Calculated properties

transition-state theory on ωB97M-V//r2SCAN+rVV10 gives tricarbonyl(trimethylenemethane)ruthenium adsorbed on a full inhibitor layer of trimethoxy(propyl)silane (bound by Si(nPr)(OMe)3 + H* → SiC5H13O2* + CH4O; 2.3 per nm²) on hydroxylated m-ZrO2(-111) with 4.5 × 10¹⁴ bridging OH/cm² (at a gas pressure of 10 Pa, in a 1.33 nm² simulation cell) (remark: not checked against measurements; with estimated vibrations) a log10 of the equilibrium fractional coverage by the intact molecule, ignoring reactions (250 °C) of -9.1.
r2SCAN+rVV10 predicts that the band of the Si-H stretch of SiH bonded to three Si (2 modes per cell) at the reacting site before the step PH3(g) → PH2* + H* (at two bonded surface atoms (bare Si and bare Si)) on H-terminated Si(110) (apart from the reaction site) (slab model with a cell area of 1.3 nm²) has a harmonic wavenumber (intensity-weighted mean) of 2141 cm-1, an anharmonic wavenumber (Morse estimate) of 2060 cm-1 and a harmonic wavenumber with D in place of H of 1539 cm-1.
LC-ωPBE-D3(BJ)/SMD//B3LYP-D4 gives OH⁻-induced Si–C bond scission in SiF3–CH3 (low-k OSG cluster model) in aqueous solution (2 extra explicit H2O, [etchant] = 1 M, associative pathway) (remark: this method missed its lab check; the change with temperature is unreliable) a log10 of the Eyring rate per bond in s⁻¹ (80 °C, 1 mol/L of etchant) of -8.0.
rev-vdW-DF2 predicts that CHNH2* → NH2* + CH* on Pt(111) has a C-N distance in the transition state (breaking bond) of 2.20 Å, a magnitude of the transition state's imaginary frequency (rigid slab) of 448 cm-1, a net Bader charge on the adsorbate in the transition state of -0.17 e and a zero-point correction to the forward barrier of -0.12 eV.
rev-vdW-DF2 gives Al(CH3)(ads) on (Al,Sc)-terminated Al3Sc(111) with preadsorbed Al (13.8 nm⁻²) (periodic surface cell of 1.16 square nanometres) (remark: this method missed its lab check on clean surfaces) a formation energy (against Al(s), CH4(g) and H2(g)) of 0.32 eV and a change in adsorption energy from the clean surface (positive if weaker) of 0.25 eV.
HSE06 on r2SCAN geometries predicts that an O atom (bonded to 2 In and 1 Ga; 3.15 Å from the defect) at an O vacancy holding one H (charge +1; as H on metal; the missing O was bonded to 1 In and 3 Zn; nearest metals Zn at 1.8 Å, Zn at 2.0 Å, In at 2.2 Å, Zn at 2.6 Å and Ga at 3.3 Å) in amorphous InGaZnO4 (remark: such values missed their lab check; a learned potential made the glass) has a quadrupole coupling C_Q of ¹⁷O of 5.86 MHz.
PBEsol + Landauer transport predicts that the Σ59 (553)[1-10] symmetric tilt grain boundary in CsCl-type RhAl (remark: the same calculation in r2SCAN missed its lab check on pure metals' clean boundaries) has a specific resistance of 3.76 fΩ m², a mean electron reflection probability of 61.7 % and a Landauer conductance per area of 0.1643 ×10¹⁵ S/m².
LAK on r2SCAN geometries predicts that a Zn atom (bonded to 4 O at 1.92 to 2.08 Å) in amorphous InGaZnO_x (In/Ga/Zn molar ratio 1/3/2) (defect-free, melt-quenched sample 2) (remark: such values missed their lab check; a learned potential made the glass) has a quadrupole coupling C_Q of ⁶⁷Zn of 23.6 MHz.
r2SCAN+rVV10 predicts that a free-standing (001) film of 4 cation layers cut from tetragonal (P42/nmc) HfO2 (indexed on a 3.6 × 3.6 × 5.2 Å cell, in-plane lattice relaxed, with areas as cut, bare) (remark: not checked against measurements; the film left that phase as it relaxed, and what it became depends on the search) has a lower principal in-plane strain from the bulk's lattice (positive if tensile) of -7.17 %, a higher principal in-plane strain from the bulk's lattice (positive if tensile) of 7.81 % and an energy gained by relaxing the in-plane lattice of 217.1 meV per cation.
PBE0-D3(BJ) gives gaseous Hf(OMe)4 a Hf-O distance (centre to ligand) of 1.915 Å, an intrinsic atomic orbital charge on the central Hf of 1.58 e and a Bader charge on the central Hf of 2.69 e.
DFT (r2SCAN) gives the Cl-decorated interface (6.7 Cl/nm²) between two C40 TaSi2(0001) crystals (listed in order from bottom to top, close-packed rows aligned in plane) (remark: an idealized interface) a net Bader charge per area of the Cl of -4.4 e/nm².
DD-PBE0 on HSE06 geometries predicts that the V_Si–P_Ge center in zinc-blende SiGe (space group #216) (an ordered alloy, charge -2, spin 1/2, about Cs symmetry, nucleus: Si with 4 Ge at 2.40 to 2.42 Å, 6.32 Å from the atom with the most spin, mean of 2 alike) has a net spin on the atom (in its Voronoi cell) of 0.018 electrons.
transition-state theory on rev-vdW-DF2//r2SCAN+rVV10 gives MoO2Cl2 adsorbed on a full inhibitor layer of (dimethylamino)trimethylsilane (bound by SiMe3(NMe2) + H* → SiC3H9* + C2H7N; 2.7 per nm²), less one molecule per cell, on amorphous MoO3 with 4.1 × 10¹⁴ OH/cm² (model of Mo native oxide) (at a gas pressure of 10 Pa, in a 1.46 nm² simulation cell) (remark: not checked against measurements; one patch of a glass that a learned potential made; with estimated vibrations) a log10 of the equilibrium fractional coverage by the intact molecule, ignoring reactions (400 °C) of -8.6.
RPBE on rescaled r2SCAN geometries gives a free-standing 0.58 nm diameter [010] nanowire of IrSi (space group Pnma) (6 atoms per repeat, as Ir3Si3) (remark: its moments gain little, and may vanish with more k-points) a largest atomic magnetic moment of 0.10 μB, a lowest atomic magnetic moment (negative if opposed to the largest) of 0.00 μB and a net sum of the atomic magnetic moments (per 6-atom cell) of 0.24 μB.
r2SCAN-D4//ωB97M-V gives the gas-phase reaction AsH2I → AsH + HI (remark: not checked against measurements; the saddle lies below the separated products; the products need a change of spin) an activation enthalpy at 298 K (one step) of 198.0 kJ/mol.
transition-state theory on r2SCAN+rVV10 predicts that the reaction N-H* + MoF6 → N-MoF5* + HF (first ligand exchange) on β-Si3N4(0001) with mixed NH2 (6.0 per nm²) and NH (6.0 per nm²) termination (1.50 nm² simulation cell) (remark: this method missed its lab check on barriers; a lower path may exist) has a log10 of the rate constant of crossing the barrier in s⁻¹ (from the adsorbed state, 400 °C) of 5.7.